Computed values

With HSE06, we obtain for the (100) surface plane of V$_{4}$Ru$_{4}$Ni$_{5}$ (#87) (4.6 Å thick layer) a calculated VBM–CBM gap of 0.00 eV.
With HSE06+D3(BJ), we obtain for InAl$_{2}$Ga$_{3}$Te$_{3}$Se$_{3}$ (#8) a calculated VBM–CBM gap of 1.76 eV.